First-principles data

crystal; symmetry; method; result
CaBeGe; No. 194; GGA-PBEsol; volume per atom 18.8 A^3/atom
FeZn7(110) slab; No. 225; r²SCAN; γ_surf 1.04 J/m²
Pd3Se2; No. 155; anisotropic Eliashberg theory in r2SCAN; anisotropic Eliashberg Tc (r2SCAN, with any spin-orbit correction) 0.0 K
K2CuV2O7; No. 113; r2SCAN+U; "crystallographic density Dx 2.96 g cm⁻³; energy relative to competing phases 4 meV atom⁻¹"
PF3; No. 36; r2SCAN+rVV10; ΔEf -2.52 eV atom⁻¹
MgTaVIr3Sb3; No. 8; r2SCAN with the gap of HSE06, with independent particles; "k (film, λ = 365 nm) 2.29; film refractive index at 365 nm 4.15"
TaOCl3; No. 136; HSE; computed band gap 4.25 eV
Rb2HgZn2GeTe6; No. 15; HSE; computed min. direct gap 0.97 eV
FeAuO2; No. 132; r2SCAN+U; "crystallographic density Dx 7.74 g cm⁻³; energy relative to competing phases 257 meV atom⁻¹"
BeCdAs4; No. 22; HSE; computed min. direct gap 1.85 eV
K3Ni2SbO6; No. 193; r2SCAN+U; B0 111 GPa
MoRuIrB6; Ama2; r²SCAN; total magnetic moment per atom 0.00 μB/atom